Within transition-state theory on HSE06-D3(BJ)//r²SCAN+rVV10, the etch step (*Si)2(*SiF)Si• + C2F6(g) → (*Si)2(*SiF)SiF + CF3(CF2)(g) (the dangling bond taking F from C2F6) on dimer-reconstructed Si(100)-(2×1) surface with each dimer atom capped by one F (1.18 nm² surface cell) (remark: this method missed its lab check on barriers; semilocal DFT tends to lower or remove radicals' barriers) is found to have a common logarithm of the reaction frequency per free site in s⁻¹ at 25 °C, gas supplied at 1 Torr of -16.7, a common logarithm of the reaction frequency per free site in s⁻¹ at 250 °C, gas supplied at 1 Torr of -8.6, a common logarithm of the reaction frequency per free site in s⁻¹ at 600 °C, gas supplied at 1 Torr of -4.1, a log10 of the surface reaction rate constant in s⁻¹ at 25 °C, from the adsorbed state of -8.2 and a log10 of the surface reaction rate constant in s⁻¹ at 250 °C, from the adsorbed state of 0.9.